{"compound": "amorphous SiO₂ (1.4 free OH nm⁻²)", "system": "recoil ejection of Si from the surface, kick along the outward normal to the Si atom, which has 4 Si-O bonds to the surface and lies 1.27 Å below the highest atom, 1.45 nm² cell at 0 K, one trajectory after a recoil of 23.43 eV", "method": "r2SCAN molecular dynamics", "remark": "a learned potential made the glass", "vertical rise Δz of Si at 4.35 fs [Å]": 0.54, "vertical rise Δz of Si at 9.1 fs [Å]": 1.07, "vertical rise Δz of Si at 13.36 fs [Å]": 1.52, "vertical rise Δz of Si at 19.13 fs [Å]": 2.05, "vertical rise Δz of Si at 25.94 fs [Å]": 2.58, "vertical rise Δz of Si at 32.88 fs [Å]": 3.01}